Calculated properties

At the PBEsol ΔSCF on r2SCAN+rVV10 geometries level, a surface Ir atom (bonded to 9 Ir, and to C of the adsorbate; 1.0 Å below the adsorbate-free surface's top heavy atom) beside intact adsorbed CF2 on 0.25 ML O(fcc)/Ir(111)-(2×2) (adsorbate coverage of 0.98 per nm²) (remark: its lab check passed, but had no case like this; at best metastable, as a reacted form is lower) shows an Ir 4f7/2 core-level binding energy relative to E_F (calibrated against one experimental peak) of 60.89 eV and a ΔBE(Ir 4f7/2) vs. the substrate peak of 0.08 eV.